Formula & System & Theory & Remark & ¹⁷O QCC (C_Q) [MHz] \\
\hline
a-InGaZnO₄ at a low density of 5.24 g/cm³ & O atom (bonded to 1 In and 2 Zn; 3.56 Å from the defect) at interstitial H (charge -1; as a hydroxyl; nearest metals Ga at 2.5 Å, Ga at 2.7 Å, In at 2.7 Å, Ga at 3.3 Å and Zn at 3.3 Å) & LAK on r2SCAN geometries & such values missed their lab check; a learned potential made the glass; metals trap two of the electrons, and in HSE06 such forms are almost never as stable as charge +1; includes a lasting rearrangement of the glass & 3.43 \\
a-In–Ga–Zn–O with cation ratio In:Ga:Zn = 3:2:1 & O atom (bonded to 3 In and 1 Zn; 3.03 Å from the defect) at an O vacancy holding one H (charge -1; as H on metal; the missing O was bonded to 2 In and 2 Ga; nearest metals In at 2.0 Å, In at 2.3 Å, Ga at 2.3 Å, Ga at 2.3 Å and In at 2.9 Å) & HSE06 on r2SCAN geometries & such values missed their lab check; a learned potential made the glass; it may ionize in a larger cell; metals trap two of the electrons, and in HSE06 such forms are almost never as stable as charge +1 & -2.11 \\